First-principles data

InBiS2, (100)-oriented slab, about 12 Å thick (on the ordered crystal's own axes), with Te for the outermost S
functional: r2SCAN meta-GGA
N(E) within ~0.2 eV of EF: 0.118 states/eV per atom

W5RuPt4 [P4/mmm, no. 123]
functional: HSE06 hybrid DFT
N(E) within ~0.2 eV of EF: 0.479 states/eV per atom

Nb2W4Mo3(10-10) [P-3m1, no. 164], 7.8 Å film
functional: r2SCAN meta-GGA
N(E) within ~0.2 eV of EF: 0.767 states/eV per atom

Ru2AgCu3(010) [Amm2, no. 38], 5.0 Å film
functional: DFT (PBEsol)
N(E) within ~0.2 eV of EF: 1.182 states/eV per atom

TaW2Mo2(0001) [R-3m, no. 166], 13.7 Å film
functional: DFT-LDA
N(E) within ~0.2 eV of EF: 0.776 states/eV per atom

Sc3RhIn3Sn2 [P-62m, no. 189]
functional: r2SCAN meta-GGA
N(E) within ~0.2 eV of EF: 0.347 states/eV per atom

NbSn3S8 [C2/m, no. 12], free-standing 2D crystal, 1 layer
functional: r2SCAN+D3(BJ)
N(E) within ~0.2 eV of EF: 0.164 states/eV per atom

Ba2Mg3Pt2(110) [C2/m, no. 12], 12.0 Å film
functional: WC
N(E) within ~0.2 eV of EF: 0.488 states/eV per atom